Computed values

Al3AsSeS2 (Cm, #8)
functional: r²SCAN+rVV10
mean distance between the aluminum site and the 2 closest atoms: 2.304 Å